With r2SCAN+rVV10//rev-vdW-DF2, we obtain for CH3Cl on Si-terminated CoSi2(111) (remark: the same calculation in rev-vdW-DF2 missed its lab check) an E_ads (negative if bound) of -0.30 eV and a formation energy referenced to gas-phase CH4, HCl and H2 of 0.64 eV.
Calculations on aniline adsorbed on dried amorphous SiO2, with strained, exposed Si and 1.4 free OH per nm² (coverage 0.69 per nm², intact) with ωB97M-V//r2SCAN+rVV10 (remark: the same calculation in r2SCAN+rVV10 missed its lab check; one small patch, and a learned potential made the glass; the surface is metastable, as it has a lower form) yield an adsorption energy E_ads (negative = exothermic) of -1.87 eV.
With RPBE-D3//r2SCAN+rVV10, we obtain for iPrOH adsorbed on hydroxylated wurtzite ZnO(10-10), with 3.0 terminal OH, 3.0 bridging OH and 3.0 H2O per nm² (associative (non-dissociative) adsorption at 0.75 nm⁻²) (remark: not checked against measurements) an adsorption energy E_ads (negative = exothermic) of -0.71 eV.
With rev-vdW-DF2, we obtain for SiMe4 adsorbed on TiN(111), with a full layer of NH in the places of the next N (associative (non-dissociative) adsorption at 1.08 nm⁻²) (remark: not checked against measurements; an idealized termination) an adsorption energy E_ads (negative = exothermic) of -0.40 eV.
With ωB97M-V//r2SCAN+rVV10, we obtain for atomic O adsorbed on hydroxylated monoclinic ZrO2(-111), with 2.3 terminal OH, 2.3 bridging OH and 2.3 H2O per nm² (0.75 adsorbates per nm²) (remark: not checked against measurements) an adsorption energy E_ads (negative = exothermic) of -2.45 eV and an adsorption energy per half O2 molecule consumed, free O2 as reference of 0.23 eV.
Calculations on HBr on the clean bixbyite In2O3(111) surface (associative (non-dissociative) adsorption at 0.56 nm⁻²) with r2SCAN+rVV10 (remark: not checked against measurements; at best metastable, as a reacted form is lower in r2SCAN+rVV10) yield an adsorption energy E_ads (negative = exothermic) of -0.49 eV.
Calculations on AlCl3 adsorbed on Si(100)-(2×1), with one Cl on each dimer atom (coverage 0.85 per nm², intact) with RPA@PBEsol//r2SCAN+rVV10 (remark: not checked against measurements; counts from the monomer, though the vapour can be largely dimers) yield an adsorption energy E_ads (negative = exothermic) of -0.35 eV.
Calculations on HF adsorbed on Mo(110) precovered with 11.6 C per nm² (1.12 nm² cell) with rev-vdW-DF2 (remark: this method missed its lab check on clean surfaces; the surface itself rearranges; the layer rearranges into a lower form than its reference; an adsorbed state may be short-lived; the search may have missed a lower arrangement of the layer; may include a further rebuilding of the surface) yield an E_ads (negative if bound) of -0.55 eV and a weakening of adsorption relative to the clean surface (positive if weaker) of -0.23 eV.
Calculations on W(CO)6 adsorbed on Si0.5Ge0.5(100)-(2×1), with one Cl on each dimer atom (coverage 0.82 per nm², intact) with r2SCAN+rVV10 (remark: not checked against measurements; one random arrangement of the alloy) yield an adsorption energy E_ads (negative = exothermic) of -0.47 eV.
With r2SCAN+rVV10, we obtain for SiH3(NMe2) adsorbed on bare anatase TiO2(101) (associative (non-dissociative) adsorption at 0.86 nm⁻²) (remark: not checked against measurements) an adsorption energy E_ads (negative = exothermic) of -1.17 eV.
With RPA@PBEsol//r2SCAN+rVV10, we obtain for H2S on AlN(0001) terminated by a 3:1 mix of NH2 and NH3 on the top Al atoms (associative (non-dissociative) adsorption at 1.00 nm⁻²) (remark: not checked against measurements; the slab has an unscreened polarization field) an adsorption energy E_ads (negative = exothermic) of -0.14 eV.
Calculations on atomic O adsorbed on hydroxylated α-Al2O3(0001), with 15.3 bridging OH per nm² (coverage 0.73 per nm²) with ωB97M-V//r2SCAN+rVV10 (remark: not checked against measurements) yield an adsorption energy E_ads (negative = exothermic) of -1.08 eV and an adsorption energy per half O2 molecule consumed, free O2 as reference of 1.60 eV.
With rev-vdW-DF2, we obtain for C6H6* on Si-terminated C54-TiSi2(111) precovered with 17.6 Si*/nm² (cell cross-section 1.82 nm^2) (remark: this method missed its lab check on clean surfaces; the layer is metastable) an E_ads (negative if bound) of -0.45 eV.
Calculations on SiH2I2 adsorbed on β-Si3N4(0001) with 6.0 NH2 and 6.0 NH per nm² (coverage 0.67 per nm², intact) with ωB97M-V//r2SCAN+rVV10 (remark: not checked against measurements) yield an adsorption energy E_ads (negative = exothermic) of -0.71 eV.
Calculations on N adatom on a bare In0.5Ga0.5As(110) slab (0.69 adsorbates per nm²) with RPBE-D3//r2SCAN+rVV10 (remark: the same calculation in r2SCAN+rVV10 missed its lab check; the alloy is an ordered stand-in; a bond of the surface opens) yield an adsorption energy E_ads (negative = exothermic) of -3.15 eV and an adsorption energy per half N2 molecule consumed, free N2 as reference of 1.91 eV.
With RPBE//rev-vdW-DF2, we obtain for PF3* on Co/Si-terminated CoSi(100) (remark: the same calculation in rev-vdW-DF2 missed its lab check) an E_ads (negative if bound) of -1.29 eV and a formation energy referenced to gas-phase HF, PH3 and H2 of -2.31 eV.
Calculations on adsorbed I atom on HfN(100) with mixed Hf–N termination with optB88-vdW//rev-vdW-DF2 (remark: the same calculation in rev-vdW-DF2 missed its lab check; the program warned about an electronic state) yield an E_ads (negative if bound) of -3.81 eV and a formation energy (reference species: HI(g), H2(g)) of -2.73 eV.
With HSE06-D3//r2SCAN+rVV10, we obtain for atomic O adsorbed on fluorinated monoclinic HfO2(001), with 7.6 bridging F per nm² (0.95 adsorbates per nm²) (remark: not checked against measurements; one of several forms of this termination; the surface is metastable, as it has a lower form) an adsorption energy E_ads (negative = exothermic) of -1.75 eV and an adsorption energy per half O2 molecule consumed, free O2 as reference of 0.96 eV.
Calculations on H2O on bare beta-Mo2N(001) (associative (non-dissociative) adsorption at 0.69 nm⁻²) with r2SCAN+rVV10 (remark: this method missed its lab check; the surface is metastable, as it has a lower form) yield an adsorption energy E_ads (negative = exothermic) of -0.88 eV.
Calculations on CH3CH2CH2CH3 adsorbed on the (010) surface of NiSi with mixed Ni/Si termination (lattice parameters b < a < c) with r2SCAN+rVV10//rev-vdW-DF2 (remark: the same calculation in rev-vdW-DF2 missed its lab check) yield an E_ads (negative if bound) of -0.44 eV and a formation energy (reference species: CH4(g), H2(g)) of 1.77 eV.
With r2SCAN+rVV10//rev-vdW-DF2, we obtain for cyclic C(C(CH2)(CH3))CHCHC(CH3)CHCH adsorbed on Ru(10-11) (remark: the same calculation in rev-vdW-DF2 missed its lab check) an E_ads (negative if bound) of -4.74 eV and a formation energy (reference species: CH4(g), H2(g)) of 6.59 eV.
Calculations on SiMe3(NHSiMe3) adsorbed on amorphous InGaZnO4 with 6.9 OH per nm² (associative (non-dissociative) adsorption at 0.86 nm⁻²) with ωB97M-V//r2SCAN+rVV10 (remark: not checked against measurements; one small patch, and a learned potential made the glass; the surface is metastable, as it has a lower form) yield an adsorption energy E_ads (negative = exothermic) of -1.33 eV.
Calculations on BF3 adsorbed on Ir(211) with RPBE//rev-vdW-DF2 (remark: the same calculation in rev-vdW-DF2 missed its lab check) yield an E_ads (negative if bound) of 0.11 eV and a formation energy referenced to gas-phase HF, BH3 and H2 of -3.68 eV.
With optB88-vdW//rev-vdW-DF2, we obtain for HCOOH_ads on copper (111) (remark: the same calculation in rev-vdW-DF2 missed its lab check) an E_ads (negative if bound) of -0.47 eV and a formation energy referenced to gas-phase H2O, CH4 and H2 of 1.44 eV.
With rev-vdW-DF2, we obtain for Al(NMe2)3 adsorbed on bare cubic TaN(100), distorted (coverage 0.65 per nm², intact) (remark: the same calculation in r2SCAN+rVV10 missed its lab check; the thin slab distorts; counts from the monomer, though the vapour can be largely dimers; the surface is metastable, as it has a lower form) an adsorption energy E_ads (negative = exothermic) of -3.63 eV.
With optB88-vdW//rev-vdW-DF2, we obtain for Al(N(CH3)2)(CH3)2 bound to the Al termination of γ-TiAl(110) (remark: the same calculation in rev-vdW-DF2 missed its lab check; some starts fell apart, so it may be short-lived) an E_ads (negative if bound) of -1.76 eV and a formation energy relative to Al(s), CH4(g), NH3(g) and H2(g) of 0.85 eV.
Calculations on H adatom on a bare TiC(100) slab (0.82 adsorbates per nm²) with vdW-DF2 (remark: the same calculation in r2SCAN+rVV10 missed its lab check) yield an adsorption energy E_ads (negative = exothermic) of -2.73 eV and an adsorption energy per half H2 molecule consumed, free H2 as reference of -0.29 eV.
With RPBE-D3//r2SCAN+rVV10, we obtain for WF6 on the fluorinated (111) surface of bixbyite Y2O3 carrying 3.1 bridging F atoms per nm² (associative (non-dissociative) adsorption at 0.52 nm⁻²) (remark: not checked against measurements) an adsorption energy E_ads (negative = exothermic) of -1.60 eV.
Calculations on Al/Co-terminated CoAl(110) with adsorbed cyclo-CH2CH2CH2CHCH with RPBE//rev-vdW-DF2 (remark: the same calculation in rev-vdW-DF2 missed its lab check) yield an E_ads (negative if bound) of -0.20 eV and a formation energy (reference species: CH4(g), H2(g)) of 5.17 eV.
Calculations on SiCl4 adsorption complex on hydroxylated rutile SnO2(110) (4.7 terminal OH/nm², 4.7 bridging OH/nm²) (associative (non-dissociative) adsorption at 0.78 nm⁻²) with RPA@PBEsol//r2SCAN+rVV10 (remark: not checked against measurements; depends on the slab's thickness) yield an adsorption energy E_ads (negative = exothermic) of -0.32 eV.
With optB88-vdW//rev-vdW-DF2, we obtain for CuCl on Al-terminated θ-CuAl2(001) (remark: the same calculation in rev-vdW-DF2 missed its lab check; some starts fell apart, so it may be short-lived) an E_ads (negative if bound) of -3.34 eV and a formation energy referenced to solid Cu and gas-phase HCl and H2 of -1.32 eV.
Calculations on HCHO_ads on rhodium (211) with r2SCAN+rVV10//rev-vdW-DF2 (remark: the same calculation in rev-vdW-DF2 missed its lab check; the slab's lower magnetic state isn't used) yield an E_ads (negative if bound) of -1.66 eV and a formation energy referenced to gas-phase CH4, H2O and H2 of 0.95 eV.